Computed values

HSE06 on r²SCAN geometries run on low-density non-crystalline InGaZnO4 (mass density 5.53 g/cm³), Ga atom (neighbours O at 1.81, 1.82 and 1.83 Å; H at 1.73 Å; nearest metal Zn at 3.15 Å; 1.73 Å from the defect) at an O vacancy holding two H (charge +1; as two H on metals; the missing O was bonded to 1 Ga and 2 Zn; nearest metals Zn at 1.8 Å, Ga at 2.2 Å, Zn at 2.5 Å, Zn at 3.3 Å and Ga at 3.7 Å) (remark: a learned potential made the glass; the structure isn't a minimum in HSE06; this method's Ga and In couplings were 30 to 70% too small in two measured radicals; the isotropic part lacks core polarization; this form is never the stable one in HSE06) finished: ⁶⁹Ga Fermi-contact hyperfine constant = -49.1 MHz, principal value of A(⁶⁹Ga) with the smallest magnitude = -19.6 MHz, principal value of A(⁶⁹Ga) with the second-largest magnitude = -63.4 MHz, principal value of A(⁶⁹Ga) with the largest magnitude = -64.3 MHz
r²SCAN run on a-In–Ga–Zn–O with cation ratio In:Ga:Zn = 1:3:6, Zn atom (bonded to 5 O; to 4 O without the defect; 3.86 Å from the defect) at an O vacancy holding one H (charge -1; as H on metal; the missing O was bonded to 2 Ga and 2 Zn; nearest metals Ga at 1.8 Å, Ga at 2.2 Å, Zn at 2.4 Å, Zn at 2.6 Å and Zn at 2.9 Å) (remark: such values missed their lab check; a learned potential made the glass; metals trap two of the electrons, and in HSE06 such forms are almost never as stable as charge +1) finished: ⁶⁷Zn quadrupolar coupling constant C_Q = 18.8 MHz, ηQ = 0.10
DFT-LDA run on non-polar orthorhombic (Pbcn) HfO2 with Ti on 6.25% of the cation sites, clamped to the polar phase's (111) plane at +2% biaxial strain, in its own lowest orientation, one quasi-random Hf30Ti2O64 cell (remark: not checked against measurements) finished: energy above the polar Pca2_1 film = 74.6 meV per formula unit
LC-ωPBE-D3(BJ)/SMD//B3LYP-D4 run on the aqueous cleavage of the Si-N bond of Si(NH2)2(OH)-NHSiH3 (a cluster model of silicon nitride) by H3PO4, 3 further explicit waters, etchant at 1 mol/L, associative path (remark: this method missed its lab check) finished: ΔG of the product complex vs. separated reactants (25 °C) = -93.8 kJ mol⁻¹
r²SCAN run on β-silicon nitride in P6_3/m, No. 176, (Ti_Si–H_i) defect complex, charge -1, Cs symmetry, local vibrational mode: the 8th highest of 8, mostly of atoms other than the defect's H, in a phonon gap (remark: its lab check passed, but had no case like this; may lie within the host's longitudinal optical band) finished: vibrational frequency in the harmonic approximation = 762 1/cm
RPBE run on body-centered cubic molybdenum, Nb_Mo center (remark: the same calculation in PBEsol missed its lab check) finished: isotropic elastic dipole (positive for lattice expansion) = 3.2 eV
HSE run on an O vacancy near the interface of amorphous HfO2 on amorphous InGaZn4O7, 2.7 Å into the amorphous InGaZn4O7 from interface 1, at a site bonded to 1 Ga + 3 Zn (remark: one site in one model; a metastable level; the glass itself may hold the carrier; this method missed its lab check) finished: Fermi level above the amorphous InGaZn4O7 VBM at which charge states +1 and 0 have equal formation energy = 2.18 eV, thermodynamic transition level (+1/0), energy below the conduction band minimum of amorphous InGaZn4O7 = 0.30 eV, Fermi level above the amorphous HfO2 VBM at which charge states +1 and 0 have equal formation energy = 1.88 eV, thermodynamic transition level (+1/0), energy below the conduction band minimum of amorphous HfO2 = 3.68 eV
r²SCAN on r²SCAN+rVV10 geometries run on hydroxylated monoclinic HfO2(-111), with 2.3 terminal OH and 2.3 bridging OH per nm², C atom (bonded to 4 F) of intact adsorbed CF4, coverage 0.76 per nm² (remark: less sure, as electrons probably drifted into a level that the hole pulls down) finished: Bader charge on C in the core-hole state, including the charge of the hole = 1.55 e, change in adsorbate Bader electron population from the ground state to the core-hole state (overestimates electron transfer) = 0.09
RPBE + harmonic transition-state theory on rescaled rev-vdW-DF2 geometries and vibrations run on migration of the N atom deeper into Ru at its (0001) surface, N coverage 5.2 nm⁻² (3 per cell), least strongly bound atom, lowest-energy subsurface site at depth ≤ 2.15 Å → lowest-energy site at depth 2.15–4.3 Å, others stay on the surface (remark: not checked against measurements) finished: common logarithm of the first-order rate constant (s⁻¹) at 200 °C = -3.9, common logarithm of the first-order rate constant (s⁻¹) at 300 °C = -1.0, common logarithm of the first-order rate constant (s⁻¹) at 400 °C = 1.1
rev-vdW-DF2 on r²SCAN+rVV10 geometries run on compacted SiO2 glass, one Xe atom, lowest-energy interstitial site of one cell, centre 2.68 Å from the nearest pristine host atom, shortest contact with the host Xe···O 3.12 Å (remark: not checked against measurements; the glass is a bond-switching model) finished: insertion energy (from the gas phase, negative when bound) = 0.41 eV
ωB97X-D3(BJ) run on gaseous ZrCl3(NEtMe)⁺, doublet, cation of: trichloro(ethylmethylamido)zirconium finished: Zr Hirshfeld charge = 0.72 e, Hirshfeld (stockholder) charge of each Cl atom = -0.09 e, Hirshfeld charge on the NEtMe ligand = 0.54 e, unpaired spin population on zirconium from Hirshfeld analysis = 0.04, Hirshfeld Nα − Nβ for each Cl atom = 0.01, Hirshfeld spin on the ethylmethylamide ligand = 0.94
ωB97M-V//r²SCAN+rVV10 run on a-Al2O3 with 7.2 F/nm², reaction Al* + 3 F* + 3 HCl(g) → Al vacancy + AlCl3(g) + 3 HF(g) at a top Al atom (originally bonded to 2 O and 2 F), A = 1.11 nm² per surface cell (remark: r2SCAN+rVV10 missed its lab check on which materials etch; one patch of a glass that a learned potential made; the surface is metastable, as it has a lower form) finished: ΔE_rxn per atom removed (overall reaction) = 3.81 eV
LAK on r²SCAN geometries run on amorphous Ga2O3, Ga atom (bonded to 4 O; 3.67 Å from the defect) at interstitial H (charge -1; as a hydroxyl; nearest metals Ga at 2.3 Å, Ga at 2.5 Å, Ga at 2.6 Å, Ga at 2.9 Å and Ga at 3.2 Å) (remark: such values missed their lab check; a learned potential made the glass; metals trap two of the electrons, and in HSE06 such forms are almost never as stable as charge +1; includes a lasting rearrangement of the glass; the sign means little, as η is near 1) finished: C_Q(⁷¹Ga) = 13.5 MHz
r²SCAN+rVV10 run on clean In2O3(111) surface of the bixbyite phase, reaction In(acac)2* + Hacac(g) → In(acac)3* + H* (on O) at a top In atom (originally bonded to 5 O), A = 1.78 nm² per surface cell (remark: not checked against measurements; a state may be metastable; crowded by its periodic images) finished: energy change on ligand uptake = -1.13 eV
HSE run on w-aluminum nitride, (H_i–N_i) defect complex, most stable configuration of each charge state (remark: not checked against measurements) finished: E_f(strained) − E_f(unstrained) for q = -2 at EF = E_VBM, hydrostatic ΔV/V0 = -1.5% = 257 meV, E_f(strained) − E_f(unstrained) for q = -2 at EF = E_VBM, hydrostatic ΔV/V0 = +1.5% = -255 meV, ΔE_form (-2% biaxial strain, (001) plane, q = -2, EF at VBM) = 886 meV, ΔE_form (+2% biaxial strain, (001) plane, q = -2, EF at VBM) = -921 meV, formation energy at -1% strain under [100] uniaxial stress relative to the unstrained crystal, charge state -2, energetically most favourable orientation, Fermi level at the valence band maximum = 167 meV, formation energy at +1% strain under [100] uniaxial stress relative to the unstrained crystal, charge state -2, energetically most favourable orientation, Fermi level at the valence band maximum = -170 meV
r²SCAN + one-dimensional multiphonon theory with HSE06 coupling run on zincblende GeSi in F-43m, No. 216, (Sb_Si–H_i) defect complex, chemically ordered alloy, total spin moment of 0 μ_B in the +2 charge state and 1 μ_B in the +1 charge state, with the +1 state in a metastable geometry (remark: one charge is never the lowest (negative U); the pair isn't bound at some charges; from an extrapolated curve; other routes probably dominate; such values missed their lab check badly, and real capture can be far faster) finished: direct MPE electron capture cross section at 300 K (initial charge +2) = 1.4e-20 cm²